Simulation summary

Within r2SCAN on r2SCAN+rVV10 geometries, a surface Pt atom (bonded to 9 Pt, and to Ge of the adsorbate; 0.1 Å above the adsorbate-free surface's top heavy atom) beside the adsorbed product of the step GeH4 → GeH3* + H* on bare Pt(111) surface (coverage 0.94 per nm²) (remark: the program warned about the relaxation's electronic state; the product may have lower forms) is found to have a Bader charge of Pt (ground state) of -0.25 e and a Bader charge of Pt (with the core hole, counting its charge) of -0.19 e.